First-principles data

rVV10 predicts that a two-dimensional crystal of GaAl2Te3 (C2/m) (1 layer) has an IP of 5.1 eV. HSE06 predicts that the (010) facet of ordered Mg0.2Cd0.6Hg0.2Te (Cm) (4.6 Å film) has an IP of 5.9 eV. r²SCAN+D4 predicts that the (11-20) facet of KBiSeTe (R3m) (6.6 Å film) has an IP of 4.5 eV. r²SCAN+D4 gives a two-dimensional crystal of GaAlSe3 (Cmc2_1) (2 layers) an IP of 6.4 eV. HSEsol gives the (110) facet of elpasolite Rb2NaNiF6 (11.8 Å film) (remark: doubtful: this k-mesh is coarse for a metal) an IP of 7.7 eV. HSE06 predicts that a (10-11) surface slab of AlP3 (about 10 Å thick, with Ga for the outermost Al) (remark: doubtful: this k-mesh is coarse for a metal) has an IP of 4.9 eV. HSE06 predicts that the (10-10) surface of KBiS2 (P-3m1) (14.0 Å film) has an IP of 5.5 eV. HSE06 predicts that the (110) facet of ordered InSe0.5S0.5 (Pmn2_1) (7.6 Å film) has an IP of 6.0 eV. TASK gives the (100) facet of Mg3Hf2TiN6 (C2/m) (13.2 Å film) an IP of 3.6 eV. MS0 gives the (010) facet of PbSbO2I (P2_1/m) (10.6 Å film) an IP of 5.5 eV. GAM gives the (010) facet of ordered Hg0.5Zn0.5S (Cm) (5.9 Å film) an IP of 5.9 eV. vdW-DF-C09 gives the (110) facet of ordered Cs0.2Rb0.8Br (I4/mmm) (13.9 Å film) an IP of 5.5 eV. optB88-vdW gives the (100) facet of Li3NbO4 (trilithium niobate) (I4/mmm) (4.1 Å film) an IP of 6.3 eV. r²SCAN+D3(BJ)-ATM gives the (11-20) facet of GaAl3N3As (P3m1) (4.9 Å film) an IP of 5.0 eV. HISS predicts that the (110) facet of SrSbS2I (P2_1/m) (16.8 Å film) has an IP of 6.7 eV. r2SCAN gives the (110) facet of ScNbO4 (scandium orthoniobate) (C2/m) (3.7 Å film) an IP of 7.4 eV. MS-B86bl gives a two-dimensional crystal of ReSeTe (P-1) (1 layer) an IP of 4.7 eV. r2SCAN gives the (11-20) surface of SnGeSiO6 (P312) (7.2 Å film) (remark: doubtful: the cells may differ in a second way, such as a distortion that only some of them made, so their differences needn't come from the stated change) an IP of 8.0 eV. HLE16 gives the (001) facet of MgV4S8 (F-43m) (9.7 Å film) an IP of 7.5 eV. HSEsol gives the (010) facet of Sc2Ag2SnS6 (C2/m) (11.2 Å film) an IP of 6.0 eV. HSE06 gives the (11-20) surface of SrRuAlO6 (P312) (5.0 Å film) an IP of 7.0 eV. r2SCAN predicts that the (001) facet of Cs2PaF7 (C2/c) (13.9 Å film) has an IP of 8.2 eV. PBEsol gives the (100) facet of Cd2ZnS2Te (Imm2) (6.2 Å film) (remark: doubtful: the cells may differ in a second way, such as a distortion that only some of them made, so their differences needn't come from the stated change) an IP of 5.4 eV. HISS+SOC predicts that the (100) facet of AgBiSF2 (Cmcm) (5.7 Å film) has an IP of 7.6 eV.